First-principles data

With r2SCAN+D3(BJ), we obtain for TiIn₇As₅Sb₃ in Cm (long dopant–dopant distance) a theoretical ε(lowest unoccupied) − ε(highest occupied) of 0.000 eV.
With HSE06, we obtain for Nb₈Pb in I4/mmm a theoretical VBM–CBM gap of 0.00 eV.
With r²SCAN, we obtain for a neutral Na vacancy (Vac_Na) (next to 2 F and 5 O) in Na₂SVO₄F₃ in P1̄ (44-site supercell) a total magnetization of the cell of 7 μB and a largest local spin magnetic moment μ_spin of 1.510 μB.
With PBEsol, we obtain for Li3NbO4 in I-43m a theoretical largest energy gap near the Fermi level of 3.964 eV and a theoretical ε(lowest unoccupied) − ε(highest occupied) of 3.964 eV.
Calculations on a sheet of Bi2Se2Te in R3m (1 layer) with PBEsol+D3(BJ) (remark: doubtful) yield an ionization energy of 5.44 eV.
Calculations on a (100)-oriented ZrTaSi surface in P4/nmm (5.7 Å thick film) with r²SCAN yield an electronic DOS in a window of about ±0.2 eV centered on the Fermi energy of 1.005 states/eV per atom.
Calculations on the (10-10) surface of ScPt3Al2 in P63/mmc (3.7 Å film) with HSE06 yield an electronic DOS in a window of about ±0.2 eV centered on the Fermi energy of 0.477 states/eV per atom.
With HSEsol, we obtain for Ti₂Al₃ in P4/m a theoretical VBM–CBM gap of 0.00 eV.
With LDA, we obtain for a (110)-oriented CrNiN₂ surface in I4̄2d (9.1 Å thick film) an electronic DOS in a window of about ±0.2 eV centered on the Fermi energy of 0.638 states/eV per atom and a largest local spin magnetic moment μ_spin of 0.018 μB.
With r2SCAN+SOC, we obtain for a (100)-oriented Sr₂MgZnBi₄ surface in I4̄m2 (11.4 Å thick film) (remark: doubtful: it includes the strain energy of another functional's geometry) a surface energy γ of 0.56 J m-2.
With r2SCANh, we obtain for Hf-site La (LaHf) (site 2 of 2) in HfSnO₄ in Pmmm (substitution level 1/4) a theoretical ε(lowest unoccupied) − ε(highest occupied) of 0.000 eV.
With PBEsol, we obtain for a (112̄0)-oriented Fe₅Co surface in P3̄m1 (5.9 Å thick film) a nearest-neighbor distance averaged over all atoms of 2.403 Å, an extent of the slab's atomic coordinates along the surface normal of 3.996 Å and a minimum interatomic distance of 2.364 Å.
With r²SCAN, we obtain for a (311)-oriented fluorite-type RaF₂ surface (9.5 Å thick film) a theoretical minimum direct band gap of 5.383 eV.
Calculations on Sn-site Bi (BiSn) (10-fold site) in Ti₇Sn₄ in C2/m (substitution level 1/12) with SOGGA yield an electronic DOS in a window of about ±0.4 eV centered on the Fermi energy of 1.060 states/eV per atom.
With HSE06+D3(BJ), we obtain for F substituting for O (2-fold site) in ZnP2O4H4 in Pmma (1 in 16) a theoretical largest energy gap near the Fermi level of 4.761 eV and a theoretical ε(lowest unoccupied) − ε(highest occupied) of 0.000 eV.
Calculations on Cd₈Zr₃TiO₁₆ in P2 with vdW-DF-cx (remark: doubtful: it includes the strain energy of another functional's geometry) yield a mixing energy relative to Cd₂TiO₄ and Cd₂ZrO₄ in the P4322 structure of 3.501 meV per atom.